cubic AlOs (Pm-3m, cubic), Sc substitutional on Al (Sc(Al)); optB86b-vdW on r2SCAN geometries (remark: not checked against measurements); solution energy of Sc relative to bulk Sc and bulk Al: 0.03 eV
tetragonal N2TaTi (I41/amd, tetragonal), F at an interstitial site (F(i)), most stable site, F taken from F2 gas; r2SCAN+rVV10 on rescaled r2SCAN geometries (remark: not checked against measurements; the real crystal is probably full of vacancies, unlike this ideal one); energy of solution ΔE_sol (ZPE not included): 1.14 eV; ΔE_sol (with r2SCAN ZPE correction): 1.18 eV